Computed values

Within PBEsol, the (001) face of Y-Pt compound Y3Pt (space group Pnma) (12.9 Å film) is found to have an electron work function of 3.41 eV.